amorphous gallium-zinc oxide (2:1 Ga:Zn), Ga atom (bonded to 4 O; 2.91 Å from the defect) at interstitial H (charge -1; as a hydroxyl; nearest metals Ga at 2.3 Å, Zn at 2.5 Å, Ga at 2.7 Å, Zn at 2.8 Å and Ga at 2.9 Å)
functional: LAK on r2SCAN geometries
remark: such values missed their lab check; a learned potential made the glass; metals trap two of the electrons
⁷¹Ga quadrupolar coupling constant C_Q: -10.5 MHz

amorphous indium-gallium oxide (3:1 In:Ga), In atom (bonded to 6 O; 3.59 Å from the defect) at an O vacancy (charge +2; the missing O was bonded to 2 In and 2 Ga; nearest metals Ga at 2.0 Å, Ga at 2.1 Å, In at 2.6 Å, In at 2.7 Å and In at 3.6 Å)
functional: LAK on r2SCAN geometries
remark: such values missed their lab check, which had only other elements; a learned potential made the glass; the sign means little, as η is near 1
¹¹⁵In quadrupolar coupling constant C_Q: -127 MHz